Computed values

Task: estimate the r2SCAN result for Sc3Ni2CuAl3 in P-6.
Answer: density 4.58 g/cm³, cohesive energy 4.61 eV/atom and states at Fermi level 0.67 per eV per atom

Task: estimate the HSE06 result for K4Lu6CdO12 in P2/m.
Answer: volume 15 Å³/atom

Q: What does PBE give for NaMnSb in P4/nmm?
A: The formation energy is -0.2 eV/atom.

Q: What does r²SCAN+U+rVV10 give for NiHPO4·3H2O in P1?
A: The formation energy is -1.4 eV/atom.

Task: estimate the r2SCAN result for CaFe2N3 in Cmc21.
Answer: magnetic moment 0.0 μB/atom

Task: estimate the r2SCAN result for EuTaCN in R3m.
Answer: bulk modulus 196 GPa

Q: What does evGW0 give for TiGe2O6 in Pnnm?
A: The calculated band gap is 3.9 eV.

Task: estimate the r2SCAN result for Hf2RhCu in Fm-3m.
Answer: density 12.75 g/cm³, cohesive energy 6.00 eV/atom and states at Fermi level 0.73 per eV per atom